Computed values

With MACE-MPA-0+D3(BJ) (machine-learned potential), we obtain for neutral Zr_Hf in HfZr2S4Se2 [P-3m1] (63-atom cell, μi = μi(pure element)) a formation enthalpy of 0.17 eV.
Calculations on neutral V_P (site 3 of 5) in ordered In0.2Ga0.2Al0.6P [Cm] (30-atom cell, μi = μi(pure element)) with PET-OMat-S (machine-learned potential) yield a formation enthalpy of 3.96 eV.
With HSE06, we obtain for neutral La_Y (site 1 of 2) in La2Y3ScTe6 [P-1] (36-atom cell, μi = μi(pure element)) (remark: doubtful: it includes the strain energy of another functional's geometry) a formation enthalpy of -0.65 eV.
Calculations on neutral Xe_i in CaScSb [P4/nmm] (24-atom cell, μi = μi(pure element)) with PET-MAD-S 1.6 (machine-learned potential) yield a formation enthalpy of 5.19 eV.
With PET-OMat-S (machine-learned potential), we obtain for neutral Sn_Ga in Nb5GaSn2 [C2/c] (32-atom cell, μi = μi(pure element)) a formation enthalpy of 0.90 eV.
Calculations on neutral V_Al (4-fold site) in ScNi2Al3 [P63/mmc] (48-atom cell, μi = μi(pure element)) with HSE06 (remark: doubtful: it includes the strain energy of another functional's geometry) yield a formation enthalpy of 1.74 eV.
Calculations on neutral V_As (site 1 of 3) in ordered In0.6Al0.4As [C2/m] (30-atom cell, μi = μi(pure element)) with HSE06 (remark: doubtful: it includes the strain energy of another functional's geometry) yield a formation enthalpy of -0.25 eV.
With PBEsol, we obtain for neutral V_Mo (site 4 of 5) in TaMo7N8 [Cm] (32-atom cell, μi = μi(pure element)) a formation enthalpy of 1.51 eV.
Calculations on neutral W_Zr in BaZrWN4 [P21/m] (28-atom cell, μi = μi(pure element)) with rev-vdW-DF2 (remark: doubtful: it includes the strain energy of another functional's geometry) yield a formation enthalpy of 4.78 eV.
Calculations on a neutral Te-on-S antisite in Mg4STe3 [Pmm2] (32-atom cell, from the pure elements) with r2SCAN yield a formation enthalpy of 1.05 eV.
Calculations on a neutral Te vacancy (site 7 of 8) in Ge2BiSb3Te8 [Cm] (42-atom cell, from the pure elements) with PET-OMAD-S (machine-learned potential) (remark: doubtful: it includes the strain energy of another functional's geometry) yield a formation enthalpy of 1.67 eV.
With PET-OMat-S (machine-learned potential), we obtain for a neutral La vacancy in LaAgOSe [P4/nmm] (32-atom cell, from the pure elements) a formation enthalpy of 9.11 eV.
Calculations on neutral V_Mo (next to 5 Se and 1 Te) in a sheet of ZrMo2Se4Te2 (27-atom cell, μi = μi(pure element)) with PBEsol yield a formation enthalpy of 4.23 eV.
With r2SCAN+rVV10, we obtain for neutral V_C (site 1 of 5) in ZrTi3CrC5 [R3m] (40-atom cell, μi = μi(pure element)) (remark: doubtful: the cells may differ in a second way, such as a distortion that only some of them made, so their differences needn't come from the stated change) a formation enthalpy of 1.05 eV.
Calculations on neutral Nb_i in Ba2TiNbO6 [P4/mmm] (30-atom cell, μi = μi(pure element)) with r2SCAN (remark: doubtful: two programs disagree under PBEsol) yield a formation enthalpy of 7.30 eV.
Calculations on neutral V_Pt (next to 2 Ag, 8 Pt and 2 Zr) in ZrPt6Ag [P4/mmm] (32-atom cell, μi = μi(pure element)) with PBEsol yield a formation enthalpy of 1.76 eV.
Calculations on a neutral Se-on-Te antisite (site 4 of 4) in In8Te4Se3S [P3m1] (48-atom cell, from the pure elements) with PET-OMAD-S+D3(BJ) (machine-learned potential) yield a formation enthalpy of -0.51 eV.
Calculations on neutral V_Cd in ordered Mg0.25Cd0.25Zn0.5O [I-42m] (32-atom cell, μi = μi(pure element)) with HSE06 (remark: doubtful: the cell, or its vacuum, may be too small for this result) yield a formation enthalpy of 4.98 eV.
Calculations on neutral V_Mg in SrMgPdZn [R3m] (32-atom cell, μi = μi(pure element)) with PET-OMAD-S (machine-learned potential) yield a formation enthalpy of 1.15 eV.
With HSE06, we obtain for neutral V_O (next to 2 Ga and 1 Ta) in Ga2TaSbO8 [Cmmm] (24-atom cell, μi = μi(pure element)) (remark: doubtful: it includes the strain energy of another functional's geometry) a formation enthalpy of 5.75 eV.
Calculations on neutral V_Al (5-fold site) in ordered CaAu2In0.5Al1.5 [P-4m2] (30-atom cell, μi = μi(pure element)) with r2SCAN (remark: doubtful) yield a formation enthalpy of 1.40 eV.
Calculations on neutral Hf_Rh in HfZr2Rh2NiAl3 [Cm] (27-atom cell, μi = μi(pure element)) with MACE-MPA-0 (machine-learned potential) yield a formation enthalpy of 3.37 eV.
With r2SCAN, we obtain for neutral V_Ge in ordered Sn0.5Ge0.5Se0.5Te0.5 [Pm] (32-atom cell, μi = μi(pure element)) (remark: doubtful: it includes the strain energy of another functional's geometry) a formation enthalpy of 0.16 eV.
Calculations on neutral Ta_Mn (6-fold site) in Mn2InTaO6 [R3] (40-atom cell, μi = μi(pure element)) with r2SCAN yield a formation enthalpy of 1.93 eV.